Simulation summary

According to r²SCAN+rVV10, Ba2 Mn1 Sb1 Se5 [No. 36] has an electrons per atom (filled shells, Sb 5p) of 2.4, an electrons per atom (filled shells, Se 4p) of 5.0 and a band centre from the Fermi level (filled shells, Se 4p) of -2.09 eV.
At the DFT-r2SCAN level, Au1 Mg2 Pd2 Sc5 [No. 127] shows a states at the Fermi level per eV per atom of its element (Sc 3d) of 0.79, a states at the Fermi level per eV per atom of its element (Pd 4d) of 0.044 and a states at the Fermi level per eV per atom of its element (Au 5d) of 0.058.
According to DFT-r2SCAN, Fe1 Pd2 Zr6 [No. 189] has a states at the Fermi level of 1.02 per eV per atom.
According to DFT-HSE06, Cd2 Mg1 O6 Te1 [No. 14] has a calculated band gap of 3.35 eV.
At the DFT-r2SCAN level, Mn3 V4 W1 [No. 123] shows a field gradient Vzz (W) of 16.5 ×10²¹ V/m² and a field gradient's asymmetry (W) of 0.00.
According to DFT-r2SCAN, La2 Rh12 Si7 [No. 174] has a permittivity at 633 nm (ε1) of -0.67 and a permittivity at 633 nm (ε2) of 23.
At the DFT-r2SCAN level, As1 Cr1 Li1 O1 [No. 51] shows a nearest neighbours (Li–O) of 1.85 Å, a nearest neighbours (Cr–O) of 1.92 Å and a nearest neighbours (Cr–As) of 2.54 Å.
According to DFT-r2SCAN, Ru4 Sc5 Sn1 [No. 123] has a resistivity times mean free path along worst axis of 33.9 ×10⁻¹⁶ Ω m².